Q: What does r²SCAN+rVV10 give for C8H10N4OS2 (No. 4)?
A: The field gradient Vzz (O) is -15.1 ×10²¹ V/m², the field gradient's asymmetry (O) is 0.21, the quadrupole coupling size (O) is 9.34 MHz and the highest NQR line (O) is 2.78 MHz.